DFT results

[DFT-r2SCAN] VNiPd (space group Imm2): d(log moment)/d(log volume) = 5.54, bulk modulus B = 202 GPa
[DFT-r2SCAN] EuAgAs (space group P63/mmc): d(log moment)/d(log volume) = 0.01, bulk modulus B = 53.7 GPa